Simulation summary

According to rev-vdW-DF2//r²SCAN+rVV10, the reaction Ru(dmbd)(CO)3 → Ru(dmbd)(CO)2* + CO (Ru(dmbd)(CO)3 = tricarbonyl(2,3-dimethylbutadiene)ruthenium) on TiN(111), with a full layer of NH in the places of the next N (0.93 nm² cell) (remark: r2SCAN+rVV10 missed its lab check on barriers; the saddle may be that of another motion) has an activation barrier from the adsorbed state of 1.60 eV and an ETS relative to the separated reactants of 1.05 eV.

According to transition-state theory on rev-vdW-DF2//r²SCAN+rVV10, the reaction Mo(CO)6 → Mo(CO)5* + CO on amorphous HfO2 with 6.7 × 10¹⁴ F atoms/cm² (1.19 nm² cell, gas at 10 Pa) (remark: this method missed its lab check on sticking probabilities; includes a rearrangement of the surface; one patch of a glass that a learned potential made; the slab has a lower form) has a kB T² d ln k/dT for the reaction from the adsorbed state at 250 °C of 1.42 eV and a lg(k/s⁻¹) for the reaction starting from the adsorbed state, 250 °C of -0.8.

At the rev-vdW-DF2//r²SCAN+rVV10 level, the reaction Hf(MeCp)2Me(OMe) → Hf(MeCp)2(OMe)* + Me* (Hf(MeCp)2Me(OMe) = methoxo(methyl)bis(methylcyclopentadienyl)hafnium) at a full inhibitor layer of aniline (bound by aniline → C6H6N* + ½ H2; 2.7 per nm²) on W (110), bare (1.48 nm² cell) (remark: not checked against measurements; from a constrained structure, not a true saddle; its electronic state is in doubt) shows an ETS relative to the separated reactants of 2.37 eV, an activation barrier from the adsorbed state of 3.23 eV and a ΔE‡ shift of the TS level by the inhibitor (inhibited − uninhibited, best site on each) of 4.91 eV.

According to r²SCAN+rVV10, the reaction Ru(EtCp)2 → C14H17Ru* + H* (by C-H scission; Ru(EtCp)2 = bis(ethylcyclopentadienyl)ruthenium) at a full inhibitor layer of butyl(dimethylamino)dimethylsilane (bound by SiMe2(nBu)(NMe2) → SiC8H20N* + ½ H2; 1.9 per nm²), less one molecule per cell, on bare Ru(0001) (1.57 nm² cell) (remark: an unconfirmed saddle; the inhibitors move aside, over an unknown barrier) has a C–H distance between the reacting atoms in the transition state of 1.40 Å, a H–Ru distance between the reacting atoms in the transition state of 1.67 Å and a C–Ru distance between the reacting atoms in the transition state of 2.17 Å.